Formula & Symmetry & Case & Method & Remark & ΔEf [eV] \\
\hline
YPt2Cu & P4/mmm & neutral Cu vacancy, 32-atom cell, from the pure elements & r2SCAN & doubtful & 0.72 \\
tin silicide SnSi11 & P31m, trigonal & Si(i)⁰, 36-atom supercell, Sn-rich conditions & BEEF-vdW & doubtful: it includes the strain energy of another functional's geometry & 3.20 \\
UPS & P4/nmm & neutral P vacancy, 24-atom cell, from the pure elements & r2SCAN & doubtful: it includes the strain energy of another functional's geometry & 1.58 \\
KH3Cu2P2O8F2 & C2/m, monoclinic & V(H)⁰ (2-fold site), 36-atom host supercell, chemical potentials taken from the elemental phases & MS-B86bl & doubtful: it includes the strain energy of another functional's geometry & 2.03 \\
TaVRh6 intermetallic & P4/mmm, tetragonal & v(V)⁰, 32-atom host supercell, chemical potentials taken from the elemental phases & r2SCAN+SOC & doubtful: it includes the strain energy of another functional's geometry & 3.36 \\
PbSnSeTe & P2/m & neutral Te-on-Sn antisite, 32-atom cell, from the pure elements & PET-MAD-S 1.6 (machine-learned potential) & - & 1.36 \\
Sc4GeC2Bi & P-6m2, hexagonal & V(Sc)⁰ (site 2 of 2), 32-atom host supercell, chemical potentials taken from the elemental phases & PET-OMAD-S (machine-learned potential) & - & 5.20 \\
HfTiN2 & P63/mmc & neutral Ti vacancy, 32-atom cell, from the pure elements & MS1 & doubtful: it includes the strain energy of another functional's geometry & 3.46 \\
Be17Zr2 intermetallic & R-3m, rhombohedral & V(Zr)⁰, 38-atom supercell, Be-rich conditions & LDA & doubtful: it includes the strain energy of another functional's geometry & 2.88 \\
lead hafnium tin oxide Pb3Hf2SnO9 & P3m1, trigonal & V(Hf)⁰ (site 1 of 2), 30-atom host supercell, chemical potentials taken from the elemental phases & TPSS & doubtful: it includes the strain energy of another functional's geometry & 15.74 \\
Cd8Se5Te3 & P3m1, trigonal & V(Cd)⁰ (site 2 of 8), 48-atom host supercell, chemical potentials taken from the elemental phases & r2SCAN+rVV10 & doubtful: it includes the strain energy of another functional's geometry & 2.60 \\
chromium titanium niobium nitride Cr2Ti2NbN5 & I4mm, tetragonal & V(N)⁰ (next to 1 Cr, 4 Nb and 1 Ti), 50-atom host supercell, chemical potentials taken from the elemental phases & r2SCAN & not the ground state & 1.55 \\
HgGa2S2Se2 & C2, monoclinic & V(Ga)⁰ (site 2 of 2), 35-atom host supercell, chemical potentials taken from the elemental phases & r2SCAN & - & 3.92 \\
SrFe2PAs & I4mm, tetragonal & V(Fe)⁰, 25-atom host supercell, chemical potentials taken from the elemental phases & PBEsol & - & 1.17 \\
V2Pt3 intermetallic & I4/mmm, tetragonal & Pt(V)⁰, 25-atom supercell, Pt-rich conditions & PBEsol & - & -0.44 \\
MnGa2S2Se2 & P1 & neutral S interstitial, 35-atom cell, from the pure elements & HSE06 & - & 1.56 \\
lanthanum platinum gallium silicide La2Pt4Ga3Si & C222, orthorhombic & V(Ga)⁰ (5-fold site), 30-atom host supercell, chemical potentials taken from the elemental phases & WC & doubtful: it includes the strain energy of another functional's geometry & 2.43 \\
lanthanum rhodium phosphide LaRh2P2 & P3221, trigonal & Rh(i)⁰, 30-atom host supercell, chemical potentials taken from the elemental phases & HSE06 & doubtful: it includes the strain energy of another functional's geometry & -0.14 \\
ScRhNi4 & F-43m & neutral Sc-on-Rh antisite, 24-atom cell, from the pure elements & SCAN+rVV10 & doubtful: it includes the strain energy of another functional's geometry & -1.76 \\
InGeBr3 & P-1 & neutral Ge vacancy, 30-atom cell, from the pure elements & AM05 & doubtful: it includes the strain energy of another functional's geometry & 0.44 \\
calcium rhodium germanide CaRh2Ge2 & I4/mmm, tetragonal & Ge(i)⁰, 25-atom host supercell, chemical potentials taken from the elemental phases & LDA & doubtful: it includes the strain energy of another functional's geometry & 2.98 \\
hafnium zirconium nitride HfZr2N3 & P-6m2, hexagonal & V(N)⁰ (site 3 of 3), 48-atom host supercell, chemical potentials taken from the elemental phases & PBEsol & - & 3.59 \\
lutetium gallium oxide Lu5Ga3O & Fmmm, orthorhombic & V(Ga)⁰ (9-fold site), 36-atom host supercell, chemical potentials taken from the elemental phases & rev-vdW-DF2 & doubtful: it includes the strain energy of another functional's geometry & 2.56 \\
TiMo3Ge7Si & Pm & neutral Ge vacancy (next to 2 Ge, 2 Mo and 2 Ti), 24-atom cell, from the pure elements & PBEsol & - & 2.86 \\